Computed values

## SnGe<sub>5</sub> (11-20) surface [P3m1], 8.4 Å film, hydrogen-capped
PBE+D3 results
electron affinity: 3.84 eV

## FeAsS (001) surface [P2<sub>1</sub>/c], 5.3 Å film
PBEsol results
remark: doubtful
electron affinity: 4.90 eV

## HgZnSSe [P3m1], (11-20) surface, 6.1 Å film
rSCAN results
electron affinity: 4.25 eV

## BiSb<sub>5</sub>Se<sub>2</sub>Te<sub>7</sub> [Cm], 2D slab, 1 layer
r2SCAN+D3(BJ) results
remark: doubtful
electron affinity: 4.43 eV

## Sc2BiO4Br, (101) film, about 7 Å thick (on the ordered crystal's own axes), with S for the outermost O
HSEsol results
electron affinity: 3.31 eV

## Cd2HgTe3 [I-4m2], (100) surface, 9.4 Å film
HSE06@PBE results
electron affinity: 3.96 eV

## B<sub>2</sub>NP (11-20) surface [R3m], 13.0 Å film
r²SCAN results
electron affinity: 4.59 eV

## Sc<sub>2</sub>In<sub>3</sub>AlN<sub>6</sub> (010) surface [C2/m], 14.4 Å film
PBEsol results
electron affinity: 3.49 eV

## WS<sub>2</sub>, 2D slab
HSE06 results
electron affinity: 3.76 eV

## ScAlCTe (11-20) surface [R3m], 7.6 Å film
PBEsol results
electron affinity: 3.53 eV

## CaCuP (11-20) surface [P6<sub>3</sub>/mmc], 6.0 Å film
optB88-vdW results
electron affinity: 3.51 eV

## CuPt-ordered GaP<sub>0.5</sub>As<sub>0.5</sub> (11-20) surface, 4.0 Å film
PBE results
electron affinity: 3.65 eV